Simulation summary

## vacancy-ordered double perovskite cesium hexachlorotitanate, O_Cl center, 1 in 24
GGA-PBEsol results
net magnetic moment of the simulation cell (spin only): 1 μ_B
largest local spin magnetic moment μ_spin: 0.221 μ_B